First-principles data

rutile VO2 (P42/mnm) / LDA / ΔHf: -2.77 eV/atom [observed: formation enthalpy -713 kJ/mol (tetragonal)]
WMoSi4 (Cmmm, no. 65) / PBEsol / ΔHf: -0.52 eV/atom